First-principles data

Q: What does PBEsol ΔSCF on r2SCAN+rVV10 geometries give for a C atom (in a molecule with no bond to the surface; bonded to 3 H and O; one of 3 alike) of intact adsorbed SiPh(OMe)3 on β-Si3N4(0001) with 6.0 NH2 and 6.0 NH per nm² (coverage 0.67 per nm²) (remark: its lab check passed, but had no case like this)?
A: The C 1s core-level binding energy (CLBE, from the surface's pre-adsorption vacuum level, aligned to one measured peak) is 291.17 eV.

Task: estimate the r2SCAN ΔSCF on r2SCAN+rVV10 geometries result for a C atom (in C6H13O3V; bonded to H, O and 2 C) of the adsorbed product of the step O-VO(OiPr)2* + H → O-VO(OiPr)(OCMe2)* + H2 (earlier: VO(OiPr)3 binds at O-H and loses OiPr as iPrOH) on (101)-oriented α-cristobalite SiO2 with a single-silanol surface concentration of 4.9 × 10¹⁴ cm⁻² (0.61 nm⁻² coverage) (remark: its lab check passed, but had no case like this; the product may have lower forms).
Answer: C 1s core-level binding energy (CLBE, from the surface's pre-adsorption vacuum level, aligned to one measured peak) 291.50 eV

Task: estimate the r2SCAN ΔSCF on r2SCAN+rVV10 geometries result for a C atom (in C2H6Al; bonded to 3 H and Al; one of 2 alike) of the adsorbed product of the step AlHMe2 → AlMe2* + H* on bare Cu(111) (coverage 1.14 per nm²) (remark: its lab check passed, but had no case like this; the product may have lower forms).
Answer: C 1s binding energy (referenced to the Fermi level, calibrated to one measured line) 283.01 eV

Q: What does PBEsol ΔSCF on r2SCAN+rVV10 geometries give for a C atom (bonded to 2 H, C and Ga; one of 3 alike) of intact adsorbed GaEt3 on bare, unpassivated (101) surface of the anatase polymorph of TiO2 (0.86 nm⁻² coverage) (remark: its lab check passed, but had no case like this)?
A: The C 1s core-level binding energy (CLBE, from the surface's pre-adsorption vacuum level, aligned to one measured peak) is 288.55 eV.

Q: What does HSE06 ΔSCF on r2SCAN+rVV10 geometries give for a C atom (bonded to 2 H and 2 C; one of 2 alike) of intact adsorbed Ru(EtCp)2 on bare Ge(100) p(2×2) surface with tilted dimers (0.78 nm⁻² coverage) (remark: its lab check passed, but had no case like this; partly dissociated, with a bond stretched by over 18%)?
A: The C 1s core-level binding energy (CLBE, from the surface's pre-adsorption vacuum level, aligned to one measured peak) is 290.13 eV.